Computed values

Calculations on aqueous [Hf(C6H5O7)(OH)3]²⁻ (octahedral, singlet, ligand bound by 1 alcohol OH and 2 carboxyl O, protonated at coordinated alcohol O; ligand, in any protonation state: citrate) with B3LYP-D4/C-PCM with 12 explicit outer waters yield a ⟨r(Hf–O_carboxyl)⟩ of 2.194 Å, a mean bond length from Hf to the ligand's alcohol OH of 2.303 Å, a mean hafnium–oxygen distance for coordinated OH⁻ of 2.018 Å, a nHB donated to outer-shell waters of 1 and a number of H-bonds accepted by the solute from the outer waters of 11.
Calculations on [Hf(C2F3O2)(OH)3(H2O)3] dissolved in water (capped octahedral, singlet, ligand bound by 1 carboxyl O; ligand, in any protonation state: trifluoroacetate) with B3LYP-D4/C-PCM with 12 explicit outer waters yield a ⟨r(Hf–O_carboxyl)⟩ of 2.264 Å, a mean hafnium–oxygen distance for coordinated OH⁻ of 2.067 Å, a mean Hf–O(H2O) bond length of 2.294 Å, a nHB donated to outer-shell waters of 7 and a number of H-bonds accepted by the solute from the outer waters of 5.